{"compound": "amorphous InGaZnO4 (cooled at 270 K/ps)", "system": "O atom (bonded to 1 In and 2 Zn; 2.55 Å from the defect) at an O vacancy holding one H (charge -1; as H on metal; the missing O was bonded to 1 In, 1 Ga and 2 Zn; nearest metals Zn at 1.7 Å, Zn at 1.8 Å, Ga at 1.8 Å, In at 2.6 Å and Zn at 3.3 Å)", "method": "r²SCAN", "remark": "such values missed their lab check; a learned potential made the glass; it may ionize in a larger cell; metals trap two of the electrons, and in HSE06 such forms are almost never as stable as charge +1", "¹⁷O quadrupole coupling constant (C_Q) [MHz]": 3.29, "asymmetry parameter η of the electric field gradient tensor": 0.75}
{"compound": "a-InGaZnO (In:Ga:Zn = 2:1:1)", "system": "O atom (bonded to 1 In, 1 Ga and 1 Zn; 2.65 Å from the defect) at an O vacancy holding two H (charge +2; as one H on metal and a hydroxyl; the missing O was bonded to 2 In and 2 Zn; nearest metals Zn at 1.9 Å, In at 2.2 Å, In at 2.2 Å, Zn at 2.6 Å and Zn at 3.5 Å)", "method": "r²SCAN", "remark": "such values missed their lab check; a learned potential made the glass", "¹⁷O quadrupole coupling constant (C_Q) [MHz]": 4.67, "asymmetry parameter η of the electric field gradient tensor": 0.25}